First-principles data

At the PBE0-D3(BJ) level, the gas-phase reaction AsCl2(hmds) → AsCl2 + hmds (hmds: bis(trimethylsilyl)amido) shows an As-N bond length to the leaving ligand in the reactant of 1.807 Å, a cumulative Wiberg-Mayer bond order of the leaving ligand to the remaining fragment of 1.01, a relaxed force constant of the cleaved bond, before cleavage of 342 N/m, a Bader charge of the leaving ligand in the reactant of -0.41 e and an electronic dissociation energy to unrelaxed fragments of 333 kJ/mol.